Computed values

At the optB88-vdW//rev-vdW-DF2 level, SiH3CH3 adsorbed on the Si-terminated (011) surface of MnP-type RhSi (axes b < a < c) with 8.8 Cl per nm² adsorbed beforehand (1.58 nm² cell) (remark: the same calculation in rev-vdW-DF2 missed its lab check on clean surfaces; a pose with a barely broken bond is lower; an adsorbed state may be short-lived) shows an adsorption energy E_ads (negative = bound) of -0.36 eV. At the rev-vdW-DF2//r²SCAN+rVV10 level, GaMe3 adsorbed on β-Si3N4(0001) with 6.0 Si-H and 6.0 NH per nm² (coverage 0.67 per nm², intact) (remark: not checked against measurements) shows an adsorption energy (negative if bound) of -0.63 eV. At the r²SCAN+rVV10 level, Ru(EtCp)2 adsorbed on bare monoclinic HfO2(001) (coverage 0.95 per nm², intact) (remark: not checked against measurements; partly dissociated, with a bond stretched by over 18%; the surface is metastable, as it has a lower form; a bond of the surface opens) shows an adsorption energy (negative if bound) of -1.38 eV. At the r²SCAN+rVV10//rev-vdW-DF2 level, (CH3)3CNH2 on Mo(110) with preadsorbed ethylbenzene (1.7 molecules/nm²) (1.75 nm² cell, PhEt: ethylbenzene) (remark: the same calculation in rev-vdW-DF2 missed its lab check on clean surfaces; the search may have missed a lower arrangement of the layer) shows an adsorption energy E_ads (negative = bound) of -1.19 eV. At the r²SCAN+rVV10//rev-vdW-DF2 level, CH3CH2CH2N(CH3)CH3 on the Al/Cu-terminated (101) facet of the θ phase of CuAl2 (remark: the same calculation in rev-vdW-DF2 missed its lab check) shows an adsorption energy E_ads (negative = bound) of -1.38 eV and a ΔE_f (vs. CH4(g), NH3(g), H2(g)) of 2.96 eV. At the HSE06-D3//r²SCAN+rVV10 level, the N2/InP(110) adsorption system with a bare substrate (coverage 0.68 per nm², intact) (remark: the same calculation in r2SCAN+rVV10 missed its lab check) shows an adsorption energy (negative if bound) of -0.23 eV. According to optB88-vdW//rev-vdW-DF2, H2 on the Al/Co-terminated (110) surface of CoAl at an initial H coverage of 6.6 atoms nm⁻² (0.91 nm² cell) (remark: the same calculation in rev-vdW-DF2 missed its lab check on clean surfaces; a stray imaginary mode, so a lower structure may lie near; an adsorbed state may be short-lived; only a state on top of the layer, and a chemisorbed one may have been missed) has an adsorption energy E_ads (negative = bound) of -0.06 eV. At the r²SCAN+rVV10//rev-vdW-DF2 level, a chemisorbed I atom on cyclopentadienyl-modified Ru(0001) (1.9 ligands/nm²) (1.59 nm² cell) (remark: the same calculation in rev-vdW-DF2 missed its lab check on clean surfaces) shows an adsorption energy E_ads (negative = bound) of -3.74 eV. According to rev-vdW-DF2, dicobalt hexacarbonyl tert-butylacetylene adsorbed on bare RuAl(110) (coverage 1.00 per nm², intact) (remark: the same calculation in r2SCAN+rVV10 missed its lab check; partly dissociated, with a bond stretched by over 18%; at best metastable, as a reacted form is lower in r2SCAN+rVV10) has an adsorption energy (negative if bound) of -5.75 eV. At the HSE06-D3//r²SCAN+rVV10 level, hexafluorobutadiene adsorbed on hydroxylated wurtzite ZnO(0001), with 5.6 bridging OH per nm² (coverage 0.92 per nm², intact) (remark: not checked against measurements; the slab has an unscreened polarization field; a bond of the surface opens) shows an adsorption energy (negative if bound) of -2.51 eV. According to r²SCAN+rVV10, ZnEt2 adsorbed on TiN(111), with a full layer of F in the places of the next N (coverage 1.08 per nm², intact) (remark: not checked against measurements; an idealized termination) has an adsorption energy (negative if bound) of -0.47 eV. According to optB88-vdW//rev-vdW-DF2, atomic I adsorbed on Si-terminated IrSi(011) (axes b < a < c) precovered with 8.9 I per nm² (1.57 nm² cell) (remark: the same calculation in rev-vdW-DF2 missed its lab check on clean surfaces; the layer rearranges into a higher form than its reference, and a lower one may exist) has an adsorption energy E_ads (negative = bound) of -0.88 eV and a shift in adsorption energy vs. the clean surface (positive if weaker) of 1.68 eV. According to r²SCAN+rVV10//rev-vdW-DF2, the SiH2I2 adsorbate on a tetragonal WSi2(112) slab with Si termination and a pre-existing I adlayer of 5.6 atoms nm⁻² (1.24 nm² cell) (remark: the same calculation in rev-vdW-DF2 missed its lab check on clean surfaces; the surface itself rearranges; the layer has a lower arrangement that the search missed; may include a further rebuilding of the surface) has an adsorption energy E_ads (negative = bound) of -0.55 eV and a shift in adsorption energy vs. the clean surface (positive if weaker) of 0.11 eV. At the ωB97M-V//r²SCAN+rVV10 level, NH2 on a Ge(100)-(2×1) slab whose dimers each hold one SH and one H, with all SH on the same side of the row (coverage 0.78 per nm², intact) (remark: not checked against measurements; at best metastable, as a reacted form is lower in r2SCAN+rVV10; a bond of the surface opens) shows an adsorption energy (negative if bound) of -1.43 eV. According to ωB97M-V//r²SCAN+rVV10, Si2H6 on bare tetragonal rutile TiO2(110) (coverage 0.87 per nm², intact) (remark: not checked against measurements; depends on the slab's thickness; at best metastable, as a reacted form is lower in r2SCAN+rVV10) has an adsorption energy (negative if bound) of -0.71 eV. According to optB88-vdW//rev-vdW-DF2, NH3 adspecies on the Al termination of Ni2Al3(10-11) (remark: the same calculation in rev-vdW-DF2 missed its lab check) has an adsorption energy E_ads (negative = bound) of -1.12 eV. According to optB88-vdW//rev-vdW-DF2, HI on I-precovered (6.7 nm⁻²) Ni-terminated δ-Ni2Si(100), b<a<c (1.05 nm² cell) (remark: the same calculation in rev-vdW-DF2 missed its lab check on clean surfaces) has an adsorption energy E_ads (negative = bound) of -0.70 eV and a shift in adsorption energy vs. the clean surface (positive if weaker) of 0.07 eV. At the RPBE//rev-vdW-DF2 level, SiCl4 adsorbed on Ru/Si-terminated CsCl-type RuSi(110) precovered with 16.5 Ru per nm² (0.97 nm² cell) (remark: the same calculation in rev-vdW-DF2 missed its lab check on clean surfaces; the program warned about an electronic state) shows an adsorption energy E_ads (negative = bound) of 0.43 eV. At the ωB97M-V//r²SCAN+rVV10 level, aniline adsorbed on hydroxylated monoclinic ZrO2(001), with 7.5 bridging OH per nm² (coverage 0.93 per nm², intact) (remark: not checked against measurements) shows an adsorption energy (negative if bound) of -1.27 eV. According to RPBE-D3//r²SCAN+rVV10, CO on bare tetragonal rutile GeO2(110) (coverage 0.93 per nm², intact) (remark: depends on the slab's thickness) has an adsorption energy (negative if bound) of -0.40 eV. At the HSE06-D3//r²SCAN+rVV10 level, H2 on C-type (bixbyite) In2O3(111) after fluorination to 3.4 bridging F per square nanometre (coverage 0.56 per nm², intact) (remark: not checked against measurements) shows an adsorption energy (negative if bound) of -0.16 eV. At the HSE06-D3//r²SCAN+rVV10 level, AlMe2(OiPr) adsorbed on bare In0.5Ga0.5As(110) (coverage 0.51 per nm², intact) (remark: the same calculation in r2SCAN+rVV10 missed its lab check; the alloy is an ordered stand-in; counts from the monomer, though the vapour can be largely dimers) shows an adsorption energy (negative if bound) of -2.02 eV. At the optB88-vdW//rev-vdW-DF2 level, CH3* on tetragonal MoSi2(110) (Mo/Si termination) (remark: the same calculation in rev-vdW-DF2 missed its lab check) shows an adsorption energy E_ads (negative = bound) of -2.00 eV and a formation energy (reference species: CH4(g), H2(g)) of 0.41 eV. According to rev-vdW-DF2, Rh(C2H4)2(acac) adsorbed on Rh(211) precovered with 4.5 Si per nm² (1.78 nm² cell, acac: acetylacetonate) (remark: this method missed its lab check on clean surfaces) has an adsorption energy E_ads (negative = bound) of -2.92 eV. According to optB88-vdW//rev-vdW-DF2, Zr(CH3)2Cp2 adsorbed on Si-terminated ZrSi2(021) (axes c < a < b) (remark: the same calculation in rev-vdW-DF2 missed its lab check) has an adsorption energy E_ads (negative = bound) of -1.27 eV and a formation energy, ΔE_form, using solid Zr, CH4 gas and H2 gas as references of 9.43 eV. According to RPBE//rev-vdW-DF2, O2 adsorbed on Ir(111) precovered with hexafluoroacetylacetonate at 1.9 per nm² (1.61 nm² cell, hfac: hexafluoroacetylacetonate) (remark: the same calculation in rev-vdW-DF2 missed its lab check on clean surfaces) has an adsorption energy E_ads (negative = bound) of -0.52 eV. According to optB88-vdW//rev-vdW-DF2, HCl adsorbed on the Si-terminated Mo3Si(110) surface pre-covered by 11.8 N nm⁻² (1.35 nm² cell) (remark: the same calculation in rev-vdW-DF2 missed its lab check on clean surfaces; the surface itself rearranges; the layer rearranges into a lower form than its reference; an adsorbed state may be short-lived; may include a further rebuilding of the surface) has an adsorption energy E_ads (negative = bound) of -0.27 eV and a shift in adsorption energy vs. the clean surface (positive if weaker) of 0.03 eV. At the HSE06-D3//r²SCAN+rVV10 level, Hf(NMe2)4 adsorbed on fluorinated MgO(111), with 13.1 bridging F per nm² (coverage 1.09 per nm², intact) (remark: not checked against measurements; a dense layer's value rather than a lone molecule's) shows an adsorption energy (negative if bound) of -0.95 eV. At the HSE06-D3//r²SCAN+rVV10 level, NH2/zb-ZnS(110) (clean) (coverage 0.82 per nm², intact) (remark: the same calculation in r2SCAN+rVV10 missed its lab check) shows an adsorption energy (negative if bound) of -1.10 eV. At the rev-vdW-DF2//r²SCAN+rVV10 level, CF2 adsorbed on α-quartz SiO2(0001) with 9.7 F per nm² (coverage 0.70 per nm², intact) (remark: not checked against measurements; at best metastable, as a reacted form is lower in r2SCAN+rVV10) shows an adsorption energy (negative if bound) of -0.17 eV. According to HSE06-D3//r²SCAN+rVV10, pyridine adsorbed on Si(100)-(2×1), with one Br on each dimer atom (coverage 0.85 per nm², intact) (remark: not checked against measurements) has an adsorption energy (negative if bound) of -0.39 eV. At the optB88-vdW//rev-vdW-DF2 level, atomic Cl adsorbed on Al/Rh-terminated RhAl(110) precovered with 5.9 AlCl per nm² (1.01 nm² cell) (remark: the same calculation in rev-vdW-DF2 missed its lab check on clean surfaces; an adsorbed state may be short-lived) shows an adsorption energy E_ads (negative = bound) of -2.98 eV and a shift in adsorption energy vs. the clean surface (positive if weaker) of 0.53 eV.